First-principles data

When the recoil ejection of Ru from the surface of Ru(0001), with a full layer of H in fcc hollows (kick along the outward normal to the Ru atom, which has 9 Ru-Ru and 3 Ru-H bonds to the surface and lies 1.04 Å below the highest atom, 1.01 nm² cell at 0 K, one trajectory after a recoil of 8.639 eV) is calculated with r2SCAN molecular dynamics, the rise of the Ru (at 139.39 fs) is 3.52 Å and the rise of the Ru (at 185.59 fs) is 4.02 Å.